Simulation summary

a polar o-phase (Pca21) ZrO2 (010) film with 6 layers of metal ions and vacuum on both sides (Ps ∥ c, clean 2×1 surface supercell, 1 La_Zr and 1 H_i per 54 Å² cell, placed in the surface cation layer) was studied in one-shot HSE06 on r²SCAN+rVV10 orbitals and geometries (remark: not checked against measurements), where its solution energy relative to hexagonal La2O3, H2O and monoclinic ZrO2 equals -1.929 eV per La.